Task: estimate the r2SCAN result for Sc1 Zr3 (space group Pmmn, No. 59).
Answer: Re(ε) at 633 nm -0.99 and imaginary part of the dielectric function at 633 nm 27

Q: What does r2SCAN give for Cu4 Hf2 Si4 Y1 (space group Immm, No. 71)?
A: The principal component of the electric field gradient at the copper site is -1.28 ×10²¹ V/m², the EFG asymmetry parameter η at the Cu site is 0.84, the magnitude of the Cu quadrupole coupling constant is 6.83 MHz and the Cu NQR frequency ν_NQR (highest line) is 3.80 MHz.

Task: estimate the r2SCAN+rVV10 result for C₁₇H₁₆N₂O₄S (space group P1̄, No. 2).
Answer: mean atomic volume 9.3 A^3/atom

Q: What does r2SCAN give for N1 Nb3 Zn2 (space group P4₁32, No. 213)?
A: The mean atomic volume is 14.2 A^3/atom.

Q: What does r2SCAN give for Ba2Au6Sn3 (space group P-62m) (remark: elastically unstable)?
A: The theoretical density is 10.3 g/cc.

Task: estimate the r2SCAN result for Au2 Ge4 Pd2 Sr3 (space group Immm, No. 71).
Answer: Im ε_inter at ħω = 3 eV 7.5 and Im ε_inter at ħω = 5 eV 6.0

Task: estimate the r2SCAN+rVV10 result for K2CuBr5 (space group I4mm).
Answer: E_form -1.12 eV per atom

Task: estimate the r2SCAN+rVV10 result for AcUHfS6 (space group P-31c).
Answer: E_form -1.87 eV per atom

Task: estimate the r2SCAN+U result for Mg2 O6 Sc1 U1 (space group R3, No. 146).
Answer: number of electrons in occupied 2p states per O atom 5.0 and normalized first moment of the occupied O 2p projected density of states about the VBM -3.01 eV

Q: What does r2SCAN give for Ca2Rh3Si (space group R-3m)?
A: The number of electrons in occupied 4d states per Rh atom is 8.6, the mean energy of the filled rhodium 4d states measured from the Fermi level is -2.25 eV, the number of electrons in occupied 3p states per Si atom is 3.0 and the mean energy of the filled silicon 3p states measured from the Fermi level is -3.55 eV.

Q: What does r2SCAN+U give for Ge1 Mn1 O5 Pr1 (space group P1̄, No. 2)?
A: The m_e* is 2.60 m₀.

Task: estimate the r2SCAN result for Cu2 F11 Sr1 (space group I4/mcm, No. 140).
Answer: average Sr Bader charge 1.79 e, average Cu Bader charge 1.78 e and average F Bader charge -0.49 e

Q: What does r2SCAN+rVV10 give for Ce1 Np1 O1 P1 (space group Cmc2₁, No. 36)?
A: The mean atomic volume is 22.8 A^3/atom.

Task: estimate the r2SCAN result for O6 Os1 Ra2 (space group Fm3̄m, No. 225).
Answer: mean Ra Bader volume 26.0 Å³, mean Os Bader volume 8.5 Å³ and mean O Bader volume 14.5 Å³

Task: estimate the r2SCAN result for Sr2CaZn (space group P4mm).
Answer: principal component of the electric field gradient at the calcium site 1.05 ×10²¹ V/m², EFG asymmetry parameter η at the Ca site 0.00, magnitude of the Ca quadrupole coupling constant 1.04 MHz, Ca NQR frequency ν_NQR (highest line) 0.222 MHz, principal component of the electric field gradient at the zinc site 0.36 ×10²¹ V/m² and EFG asymmetry parameter η at the Zn site 0.00

Q: What does HSE06 give for Ca1 N4 Sr1 (space group C2, No. 5)?
A: The largest sphere-integrated N moment magnitude is 0.30 Bohr magnetons.